formula	symmetry	case	theory	remark	result
bare copper(111)	-	tetrakis(tert-butoxo)hafnium adsorbed on a full inhibitor layer of ethanol (bound by EtOH → C2H5O* + ½ H2; 4.7 per nm²), in-plane cell area 1.48 nm², pressure of the gas 10 Pa	transition-state theory on rev-vdW-DF2//r²SCAN+rVV10	not checked against measurements; the inhibitors move aside, over an unknown barrier; with estimated vibrations	log₁₀ of the equilibrium fractional surface coverage of the undissociated molecule at 250 °C, reactions excluded -10.9
bare tungsten(110)	-	reaction Hf(NMe2)4 → C8H23HfN4* + H* (by C-H scission; Hf(NMe2)4 = tetrakis(dimethylamido)hafnium) at a full inhibitor layer of C6H6 (bound by C6H6 → C6H5* + ½ H2; 2.7 per nm²), in-plane cell area 1.48 nm², pressure of the gas 10 Pa	transition-state theory on r²SCAN+rVV10	not checked against measurements; a product has no bond to the surface, and might desorb; with estimated vibrations	log10 of the rate constant of the reverse reaction in s⁻¹ at 250 °C 7.4
MoBr2(CO)⁻ formation from gaseous MoBr2(CO)2 by electron-induced dipolar dissociation with loss of CO⁺	-	-	ωB97M-V//ωB97X-D3(BJ)	not checked against measurements	thermochemical threshold Eth(0 K) 13.28 eV
unsupported 6-cation-layer HfO2 (100) slab cleaved from the monoclinic P21/c phase	-	both in-plane lattice parameters strained by -1.5%, bare faces	one-shot HSE06 on r²SCAN+rVV10 orbitals and geometries	not checked against measurements; the k-mesh can miss a band edge	VBM depth below the mean vacuum level of the two faces 8.32 eV; electron affinity E_vac − EC (avg. of both sides) 2.80 eV; calculated bandgap energy (counting any surface states) 5.51 eV
NH2 at the mono-H-terminated Si(110) surface, one H per topmost Si	-	associative (non-dissociative) adsorption at 0.80 nm⁻²	HSE06-D3//r²SCAN+rVV10	not checked against measurements; at best metastable, as a reacted form is lower in r2SCAN+rVV10; a bond of the surface opens	E_slab+ads − E_slab − E_ads,free -1.38 eV
CuAl2 (copper dialuminide)	I4/mcm, no. 140	solute Mo atoms, chemical potentials bounded by the elemental phases or spontaneous vacancy formation, competing compounds not considered	PBEsol on r²SCAN geometries	the same calculation in r2SCAN missed its lab check	Cu-rich equilibrium activation enthalpy of diffusion via V_Al, with its most stable site as the zero of energy 2.08 eV; Q (V_Al mechanism, equilibrium, Al-rich, from the most stable site) 2.47 eV
splitting of C2H5* into CH3* and CH2* on the scandium/silicon-terminated (010) face of ScSi (c the shortest axis, b the longest)	-	-	harmonic transition-state theory on rev-vdW-DF2	this method missed its lab check on barriers; the program warned about an electronic state	base-10 logarithm of the per-site reverse rate constant in s⁻¹ at 300 °C and unit coverages 0.0
an adlayer of dmap on Al/Ni-terminated NiAl(110)	-	1.64 nm² cell, dmap: 1-dimethylamino-2-propoxide	rev-vdW-DF2	-	φ (coverage 2.4 nm⁻²) 2.76 eV; average net Bader charge on each adsorbate at 2.4 nm^-2 -0.93 e; φ (coverage 3.0 nm⁻²) 2.96 eV; average net Bader charge on each adsorbate at 3.0 nm^-2 -0.92 e; φ (coverage 4.3 nm⁻²) 3.27 eV; average net Bader charge on each adsorbate at 4.3 nm^-2 -0.87 e
F⁻ formation from gaseous ZrF(OH)2 by electron-induced ion-pair dissociation, leaving Zr(OH)2⁺	-	-	r²SCAN-D4//ωB97X-D3(BJ)	not checked against measurements	thermochemical threshold Eth(0 K) 9.76 eV
the reaction Mo(PhEt)* + O* → Mo(cyclo[C(CHCH3)CHCHCHCHCH])* + OH* on Mo(110)	-	PhEt: ethylbenzene	optB88-vdW//rev-vdW-DF2	the same calculation in rev-vdW-DF2 missed its lab check	activation energy Ea (reference: reactants adsorbed separately) 1.33 eV
(Nb, N) co-substituted perovskite CaTiO3 (1 Nb on Ti sites and 1 N on O sites per 8 formula units)	-	most favorable arrangement found, P1 symmetry, no external stress	DFT-PBEsol	not checked against measurements	minimum Γ-point optical phonon wavenumber (40-atom cell, without LO/TO splitting) 73 cm^-1; maximum optical phonon frequency at Γ (40-atom cell, LO–TO splitting neglected) 901 cm^-1
polar orthorhombic (space group No. 29) ZrO2 co-substituted with Gd (12.5% of cation sites) and Si (6.25% of cation sites) plus compensating O-site vacancies (3.12% of O sites)	-	cell and ions relaxed to zero stress, single Zr26Gd4Si2O62 SQS cell	DFT-r2SCAN	not checked against measurements; the polar phase is strongly distorted	average high-frequency dielectric constant ε∞ 4.76
gas-phase reaction SbEt3 + HF → SbEt2F + C2H6	-	-	transition-state theory on CCSD(T)//PBE0-D3(BJ)	not checked against measurements; the barrier from the reactants' complex may be much higher	log10 of the pseudo-first-order rate constant in s⁻¹ at 100 Pa of co-reactant and 200 °C -12.8; log10 of the pseudo-first-order rate constant in s⁻¹ at 100 Pa of co-reactant and 300 °C -10.1; log10 of the pseudo-first-order rate constant in s⁻¹ at 100 Pa of co-reactant and 400 °C -8.1
water interstitial (H2O or 2 OH) in amorphous In-Ga-Zn oxide of atomic ratio In:Ga:Zn = 3:1:2	-	at a site beside a void where it rests at charge 0 as two hydroxyls, with O bonded to Zn at 2.06 Å, In at 2.14 Å, and O bonded to Ga at 1.96 Å, In at 2.34 Å, Fermi level at the conduction band minimum, against water vapour	HISS	a learned potential made the glass; not checked against measurements, and a related check on crystals missed; without dispersion; one site in one model	formation energy of the defect in the 0 charge state -0.86 eV
reaction Co(CO)3(NO)* → Co(CO)3* + NO* on Si-terminated CoSi2(111) precovered with 3.6 CO per nm²	-	surface cell area 1.12 nm²	harmonic transition-state theory on RPBE//rev-vdW-DF2	the path may rise further; only an estimate, as no saddle converged; may be too fast, as any rise to the separated fragments isn't counted; the reactant is unbound in this method, so this means little	lg(k_fwd/s⁻¹) at 200 °C -4.2; lg(k_fwd/s⁻¹) at 300 °C -1.6; lg(k_fwd/s⁻¹) at 400 °C 0.2
Si-doped monoclinic ZrO2 (P21/c) with 12.5% of the cations substituted and the dopants clustered on neighboring sites	-	Zr28Si4O64 supercell, cell shape and volume relaxed to zero stress	r²SCAN+rVV10	not checked against measurements; the monoclinic phase is strongly distorted	isotropic aggregate bulk modulus, (KV + KR)/2 173 GPa; modulus of rigidity (Hill average) 80 GPa
5-layer stack of BN in Ab Ca Bc Ca Ab stacking	-	site order: bottom to top, uppercase = anion	rev-vdW-DF2 with spin-orbit coupling	not checked against measurements	conduction band minimum at M relative to the top vacuum level -1.622 eV; projected weight of the lowest-energy conduction band state on layer 1 from the bottom 18 %; projected weight of the lowest-energy conduction band state on layer 2 from the bottom 21 %; projected weight of the lowest-energy conduction band state on layer 3 from the bottom 22 %; projected weight of the lowest-energy conduction band state on layer 4 from the bottom 21 %; projected weight of the lowest-energy conduction band state on layer 5 from the bottom 18 %
AlF2I adsorbed on Al-terminated Al3Ta(110)	-	-	rev-vdW-DF2	this method missed its lab check on binding energies	Gibbs free energy change on adsorption (harmonic) at 200 °C and 10 Pa -1.15 eV; Gibbs free energy change on adsorption (harmonic) at 300 °C and 10 Pa -0.88 eV; Gibbs free energy change on adsorption (harmonic) at 400 °C and 10 Pa -0.60 eV
the aqueous conversion of [Ge(C2H4NO2)(OH)3(H2O)] (distorted octahedral, singlet, ligand bound by 1 amine N and 1 carboxyl O) to [Ge(C2H4NO2)(OH)3] (trigonal bipyramidal, singlet, ligand bound by 1 amine N and 1 carboxyl O)	-	balanced by liquid water; ligand, in any protonation state: glycinate	PBE0-D3(BJ)/SMD//B3LYP-D4 with no outer waters	not checked against measurements	standard ΔG at 25 °C -17.4 kJ/mol
amorphous InGaZnO4 (cooled at 270 K/ps)	-	In atom (neighbours O at 2.12, 2.21, 2.22, 2.25 and 2.46 Å; H at 1.79 Å; nearest metal Ga at 3.09 Å; 1.79 Å from the defect) at an O vacancy holding two H (charge 0; as two H on metals; the missing O was bonded to 2 In, 1 Ga and 1 Zn; nearest metals Ga at 1.8 Å, In at 2.2 Å, In at 2.3 Å, Zn at 2.3 Å and In at 3.6 Å)	r²SCAN ΔSCF	not checked against measurements; a learned potential made the glass	In 3d core-level shift (CLS) from the mean In binding energy in the pristine film -0.48 eV
bare Si0.5Ge0.5(100), with buckled dimers (p(2×2))	-	etch step Cl2(g) → Cl (on 1 Ge) + Cl (on 1 Si) (Cl2 breaking its Cl-Cl bond), 1.22 nm² surface cell	HSE06-D3(BJ)//r²SCAN+rVV10	not checked against measurements; one random arrangement of the alloy	product energy relative to the separated reactants -4.72 eV
an N dangling bond (backed by three Ga) with added H near the interface of Al2O3 on Al0.25Ga0.75N(0001)	-	1.2 Å into the Al0.25Ga0.75N from interface 2, the N face, (000-1), of Al0.25Ga0.75N against Al2O3	HISS	one site in one model; a lower structure may be missing; not checked against measurements	ΔE(passivation) with H2 molecules as the source or sink of atoms, for εF at midgap in Al0.25Ga0.75N (negative values exothermic) -2.26 eV
Pt (platinum)	Fm-3m, no. 225	substrate-free layer, 1.13 nm thick, parallel to the (111) plane, 5-layer slab	r²SCAN on rescaled PBEsol geometries	not checked against measurements	formation energy per atom relative to the parent bulk crystal at 0 K 0.286 eV atom⁻¹; energy relative to bulk, normalised to the nominal surface area (T = 0 K) 1.70 J/m2
F-covered TiN(111) with all sites of the next N plane occupied by F	-	bis(cyclopentadienyl)ruthenium adsorbed, 0.93 nm² supercell	transition-state theory on r²SCAN+rVV10	not checked against measurements	Arrhenius activation energy Ea,des for desorption of the intact molecule, T = 250 °C 0.38 eV; log10 of the pre-exponential for desorption of the adsorbed molecule without reaction, in s⁻¹, at 250 °C 16.0; decadic logarithm of the molecular desorption rate constant in s⁻¹ at 150 °C 11.4; decadic logarithm of the molecular desorption rate constant in s⁻¹ at 250 °C 12.3; decadic logarithm of the molecular desorption rate constant in s⁻¹ at 350 °C 12.9
SiC (carborundum)	F-43m, no. 216	Tl_Si at the (110) APB, with an in-plane translation away from the ideal structure, q = -1	DFT-r2SCAN	-	dNN(Tl), site closest to fault plane 2.166 angstrom; distance between Tl and its closest neighboring atom, far from the fault 2.165 angstrom
gas-phase reaction HfCl2 → HfCl + Cl	-	-	CCSD(T)//PBE0-D3(BJ)	not checked against measurements; spin-orbit coupling is treated only roughly	bond strength as the dissociation enthalpy at T = 298 K 516.9 kJ/mol
Ni3Si	Pm-3m	Ni on Si's site paired with one Si vacancy	DFT-r2SCAN	this method missed its lab check on diffusion in compounds; uses lower magnetic states in which it wasn't relaxed	effective formation energy at 300 °C and exact stoichiometry 2.95 eV
amorphous Ga2O3	-	O atom (bonded to 3 Ga at 1.81 to 2.05 Å), defect-free, quenched sample 3	LAK on r²SCAN geometries	such values missed their lab check; a learned potential made the glass	¹⁷O NMR quadrupolar coupling parameter C_Q 4.55 MHz
polar orthorhombic (Pca21) Hf0.5Zr0.5O2 with Y on 18.8% of the cation sites and compensating vacancies on 4.69% of the O sites	-	cell and ions relaxed to zero stress, single Hf13Zr13Y6O61 SQS cell	DFT-PBEsol	not checked against measurements; the polar phase is strongly distorted; a more distorted form of the stress-free polar phase is lower	calculated bandgap energy (counting any defect levels) 3.76 eV
inward transport of boron atoms at the (110)-oriented tantalum surface	-	1.6 B/nm², most stable site at depth ≤ 2.15 Å → most stable site at 2.15–4.3 Å depth	rev-vdW-DF2 + harmonic transition-state theory	not checked against measurements	log₁₀(k/s⁻¹) at 200 °C -3.1; log₁₀(k/s⁻¹) at 300 °C -0.2; log₁₀(k/s⁻¹) at 400 °C 1.8
O-covered Ir(111) (0.25 ML, fcc sites, 2×2)	-	intact adsorbed CF, adsorbed at an areal density of 0.98/nm²	r²SCAN on r²SCAN+rVV10 geometries	at best metastable, as a reacted form is lower; a bond of the surface opens	work function Φ of the adsorbate/substrate system 5.88 eV
EI fragmentation of gaseous Cr(OH) to Cr⁺ (Cr(OH) + e⁻ → Cr⁺ + OH + 2e⁻)	-	-	r²SCAN-D4//ωB97X-D3(BJ)	not checked against measurements	thermochemical threshold Eth(0 K) 10.98 eV